DFT results

| formula | symmetry | method | volume [Å³ per atom] |
|---|---|---|---|
| hexagonal ordered W0.75Mo0.25Te2 | P-6m2 | r2SCAN+rVV10 | 25.7 |
| trigonal NbMo2CN2 | P3m1 | GGA-PBE | 10.5 |